Calculated properties

SevenNet-l3i5+D3(BJ) (machine-learned potential) predicts that ordered Na0.5Li0.5BiO3 (R32) (remark: doubtful: the cell and its end members may not have kept one structure) has an energy of mixing from LiBiO3 and NaBiO3 in the R-3c structure of 19.88 meV/atom.